Simulation summary

We ran ωB97M-V//ωB97X-D3(BJ) on the gas-phase dissociative ionization e⁻ + MoO2Cl(OiPr) → MoOCl(OiPr) + O⁺ + 2 e⁻ (remark: not checked against measurements) and found that its 0 K thermochemical limit for the reaction is 19.84 eV.
We ran PBE0-D3(BJ)//ωB97X-D3(BJ) on the gas-phase ion-pair formation e⁻ + Rh(Me-amd)(C2H4) → Rh(C2H4)⁺ + Me-amd⁻ + e⁻ (Me-amd: N,N'-dimethylacetamidinato) (remark: not checked against measurements) and found that its 0 K thermochemical limit for the reaction is 8.55 eV.
When the gas-phase dissociative electron attachment e⁻ + TiF3(NMe2) → TiF2(NMe2)⁻ + F is calculated with r2SCAN-D4//ωB97X-D3(BJ) (remark: not checked against measurements; a ground state's spin is unsure), the 0 K thermochemical limit for the reaction is 5.71 eV.
We ran ωB97M-V//ωB97X-D3(BJ) on the gas-phase dissociative electron attachment e⁻ + InCl(NMe2)2 → InCl(NMe2)⁻ + NMe2 (remark: not checked against measurements) and found that its 0 K thermochemical limit for the reaction is -0.32 eV.
When dissociative electron ionisation of isolated HfF(OH)$_3$ (products: HfF(OH)$_2$, OH⁺, 2 e⁻) is calculated with B2GP-PLYP-D3(BJ)//ωB97X-D3(BJ) (remark: not checked against measurements), the 0 K thermochemical limit for the reaction is 18.64 eV.
We ran B2GP-PLYP-D3(BJ)//ωB97X-D3(BJ) on the gas-phase electron-impact dissociative ionization SO(OH)$_2$ + e⁻ → O⁺ + S(OH)$_2$ + 2e⁻ (parent molecule: sulfurous acid) (remark: not checked against measurements) and found that its 0 K thermochemical limit for the reaction is 18.51 eV.
When gas-phase negative ion formation via e⁻ + NbOF$_3$ → NbF$_3$ + O⁻ is calculated with PBE0-D3(BJ)//ωB97X-D3(BJ) (remark: not checked against measurements; a ground state's spin is unsure), the 0 K thermochemical limit for the reaction is 6.19 eV.
We ran CCSD(T)//ωB97X-D3(BJ) on the gas-phase ion-pair dissociation e⁻ + BF(OH$_2$) → B(OH$_2$)⁺ + F⁻ + e⁻ (remark: not checked against measurements; the neutral has a lower form) and found that its 0 K thermochemical limit for the reaction is 10.46 eV.
We ran B2GP-PLYP-D3(BJ)//ωB97X-D3(BJ) on fragmentation of vapor-phase ZnCl(O$_2$CH) on electron capture into a structurally rearranged Zn(O$_2$CH)⁻ ion and a neutral chlorine atom (remark: not checked against measurements) and found that its 0 K thermochemical limit for the reaction is 2.38 eV.
When dissociative electron ionisation of isolated SnH$_3$(SiH$_3$) (products: SnH$_3$, SiH$_3$⁺, 2 e⁻) is calculated with ωB97M-V//ωB97X-D3(BJ) (remark: not checked against measurements), the 0 K thermochemical limit for the reaction is 10.82 eV.
We ran r2SCAN-D4//ωB97X-D3(BJ) on the gas-phase dissociative electron attachment e⁻ + Zn(OH)(iPr-amd) → Zn(OH) + iPr-amd⁻ (iPr-amd: N,N'-diisopropylacetamidinato) (remark: not checked against measurements) and found that its 0 K thermochemical limit for the reaction is 1.74 eV.
When the electron-induced heterolytic dissociation Ni(CO)$_2$ → Ni(CO)⁻ + CO⁺ in the gas phase is calculated with CCSD(T)//ωB97X-D3(BJ) (remark: not checked against measurements), the 0 K thermochemical limit for the reaction is 15.14 eV.
When the gas-phase dissociative ionization e⁻ + nPrSH → CH2CH2SH + CH3⁺ + 2 e⁻ (parent molecule: 1-propanethiol) is calculated with CCSD(T)//ωB97X-D3(BJ) (remark: not checked against measurements), the 0 K thermochemical limit for the reaction is 13.54 eV.
We ran r2SCAN-D4//ωB97X-D3(BJ) on the gas-phase dissociative ionization e⁻ + SiF2(NMe2) → SiF(NMe2) + F⁺ + 2 e⁻ (remark: not checked against measurements) and found that its 0 K thermochemical limit for the reaction is 22.24 eV.
When the gas-phase dissociative electron attachment e⁻ + Al(iBu) → Al⁻ + iBu is calculated with r2SCAN-D4//ωB97X-D3(BJ) (remark: not checked against measurements), the 0 K thermochemical limit for the reaction is 1.95 eV.
When gas-phase negative ion formation via e⁻ + MoO$_3$ → MoO$_2$ + O⁻ is calculated with PBE0-D3(BJ)//ωB97X-D3(BJ) (remark: not checked against measurements), the 0 K thermochemical limit for the reaction is 4.34 eV.
We ran CCSD(T)//ωB97X-D3(BJ) on the gas-phase ion-pair dissociation e⁻ + GeH$_3$(NH$_2$) → GeH$_2$(NH$_2$)⁺ + H⁻ + e⁻ (remark: not checked against measurements) and found that its 0 K thermochemical limit for the reaction is 9.56 eV.
When dissociative electron capture by gaseous SiClI to give SiCl⁻ and atomic iodine is calculated with ωB97M-V//ωB97X-D3(BJ) (remark: not checked against measurements), the 0 K thermochemical limit for the reaction is 1.81 eV.
When dissociative electron capture by gaseous ZrF$_4$(PH$_3$) to give ZrF$_3$(PH$_3$)⁻ and atomic fluorine is calculated with PBE0-D3(BJ)//ωB97X-D3(BJ) (remark: not checked against measurements; a ground state's spin is unsure), the 0 K thermochemical limit for the reaction is 5.94 eV.
We ran r2SCAN-D4//ωB97X-D3(BJ) on the gas-phase dissociative ionization e⁻ + MoCl4(NH2) → MoCl3(NH2)⁺ + Cl + 2 e⁻ (remark: not checked against measurements) and found that its 0 K thermochemical limit for the reaction is 10.53 eV.
When the gas-phase electron-impact dissociative ionization CrO$_2$(NH$_2$)$_2$ + e⁻ → O⁺ + CrO(NH$_2$)$_2$ + 2e⁻ is calculated with ωB97M-V//ωB97X-D3(BJ) (remark: not checked against measurements; unsure, as CCSD(T) disagrees; the double hybrid and the other functionals disagree; a structure keeps a stray imaginary mode), the 0 K thermochemical limit for the reaction is 18.04 eV.
We ran ωB97M-V//ωB97X-D3(BJ) on the gas-phase dissociative ionization e⁻ + SiH3Ph → SiH2Ph + H⁺ + 2 e⁻ (remark: not checked against measurements) and found that its 0 K thermochemical limit for the reaction is 17.31 eV.
When the gas-phase electron-impact dissociative ionization RhCl(CO)$_2$ + e⁻ → Cl⁺ + Rh(CO)$_2$ + 2e⁻ is calculated with PBE0-D3(BJ)//ωB97X-D3(BJ) (remark: not checked against measurements), the 0 K thermochemical limit for the reaction is 16.65 eV.
When the gas-phase ion-pair formation e⁻ + AlCpCl → AlCp⁺ + Cl⁻ + e⁻ is calculated with CCSD(T)//ωB97X-D3(BJ) (remark: not checked against measurements), the 0 K thermochemical limit for the reaction is 6.82 eV.